Computed values

We ran r2SCAN+rVV10 on the reaction SiHCl3(g) → SiHCl2* + Cl* (dissociative adsorption; the two halves go to the two atoms of one dimer) at whichever two nearby dimer atoms give the lowest path (bare Ge and bare Ge) on otherwise bare Si(001)-2×1 surface with a full top layer of Ge atoms (lateral cell area of 2.36 nm²) and found that its Si-Ge bond length of the newly formed bond in the product is 2.36 Å and its Cl-Ge bond length of the newly formed bond in the product is 2.20 Å.